With r²SCAN+rVV10 with HSE06 band edges, we obtain for a bilayer with HfNCl on top of PtTe2 a conduction band offset E_c(top layer) − E_c(bottom layer) of -0.259 eV. With r²SCAN+rVV10 with HSE06 band edges, we obtain for a bilayer with WS2 on top of ZrNI a conduction band offset E_c(top layer) − E_c(bottom layer) of 0.412 eV. Calculations on a bilayer with CdBr2 on top of arsenene with r²SCAN+rVV10 with HSE06 band edges yield a conduction band offset E_c(top layer) − E_c(bottom layer) of 0.0282 eV. With r²SCAN+rVV10 with HSE06 band edges, we obtain for a bilayer with phosphorene on top of ZrS3 a conduction band offset E_c(top layer) − E_c(bottom layer) of 0.811 eV. Calculations on a bilayer with MoSeTe on top of HfS2 with r²SCAN+rVV10 with HSE06 band edges (remark: unreliable, as it has next to no gap) yield a conduction band offset E_c(top layer) − E_c(bottom layer) of 1.33 eV. With r²SCAN+rVV10 with HSE06 band edges, we obtain for a bilayer with BN on top of BiITe a conduction band offset E_c(top layer) − E_c(bottom layer) of 3.53 eV. With r²SCAN+rVV10 with HSE06 band edges, we obtain for a bilayer with CF on top of PtS2 a conduction band offset E_c(top layer) − E_c(bottom layer) of 0.218 eV. Calculations on a bilayer with HfNCl on top of PtTeS with r²SCAN+rVV10 with HSE06 band edges yield a conduction band offset E_c(top layer) − E_c(bottom layer) of 1.19 eV. With r²SCAN+rVV10 with HSE06 band edges, we obtain for a bilayer with WSe2 on top of MoSe2 a conduction band offset E_c(top layer) − E_c(bottom layer) of 0.276 eV. With r²SCAN+rVV10 with HSE06 band edges, we obtain for MoSeTe on WTe2 a conduction band offset E_c(top layer) − E_c(bottom layer) of 0.167 eV. With r²SCAN+rVV10 with HSE06 band edges, we obtain for a bilayer with HgI2 on top of WSe2 a conduction band offset E_c(top layer) − E_c(bottom layer) of -0.346 eV. With r²SCAN+rVV10 with HSE06 band edges, we obtain for a bilayer with SnS on top of PtTe2 a conduction band offset E_c(top layer) − E_c(bottom layer) of 0.810 eV. Calculations on a bilayer with CaFI on top of HfNI with r²SCAN+rVV10 with HSE06 band edges yield a conduction band offset E_c(top layer) − E_c(bottom layer) of 2.07 eV. With r²SCAN+rVV10 with HSE06 band edges, we obtain for a bilayer with WSi2N4 on top of WTeSe a conduction band offset E_c(top layer) − E_c(bottom layer) of 0.925 eV. With r²SCAN+rVV10 with HSE06 band edges, we obtain for a bilayer with CH on top of SnSe a conduction band offset E_c(top layer) − E_c(bottom layer) of 1.97 eV. Calculations on a bilayer with Ca(OH)2 on top of WSe2 with r²SCAN+rVV10 with HSE06 band edges yield a conduction band offset E_c(top layer) − E_c(bottom layer) of 2.51 eV.